Simulation summary

- the reaction MoOCl3* → MoOCl2* + Cl* on Mo(110) precovered with 23.2 B per nm², 1.12 nm² cell: rev-vdW-DF2 Mo-Cl distance in the transition state (breaking bond) 2.53 Å, magnitude of the transition state's imaginary frequency (rigid slab) 46 cm-1, net Bader charge on the adsorbate in the transition state -1.45 e, zero-point correction to the forward barrier -0.02 eV